DFT results

clean (100) surface of TiN, reaction Mo(CO)6 → Mo(CO)5* + CO* at a full inhibitor layer of benzotriazole (bound by benzotriazole → C6H4N3* + ½ H2; 5.0 per nm²), less one molecule per cell,, lateral cell area: 1.78 nm² by r2SCAN+rVV10 → transition-state Mo–C distance (reacting atoms) 3.83 angstrom, transition-state C–Ti distance (reacting atoms) 3.02 angstrom
W (110), bare, reaction Mo(cht)(CO)3 → Mo(cht)(CO)2* + CO* (Mo(cht)(CO)3 = tricarbonyl(cycloheptatriene)molybdenum) at a full inhibitor layer of pyridine (bound by pyridine → C5H4N* + ½ H2; 4.7 per nm²), lateral cell area: 1.48 nm² by r2SCAN+rVV10 (remark: the inhibitors move aside, over an unknown barrier) → transition-state Mo–C distance (reacting atoms) 2.63 angstrom, transition-state C–W distance (reacting atoms) 2.65 angstrom